{"compound": "Cd2 S1 Se2 Te1 Zn2", "space_group": "Amm2, orthorhombic", "method": "HSE06", "volume per atom [Å³/atom]": 27}
{"compound": "Ca2 F2 S1", "space_group": "P-3m1, trigonal", "method": "r2SCAN", "volume per atom [Å³/atom]": 17}
{"compound": "As1 Mo2 P1", "space_group": "Pmn2_1, orthorhombic", "method": "HSE06", "volume per atom [Å³/atom]": 15}
{"compound": "Al1 Cu1 Ti1", "space_group": "P4/nmm, tetragonal", "method": "r2SCAN+SOC", "volume per atom [Å³/atom]": 14}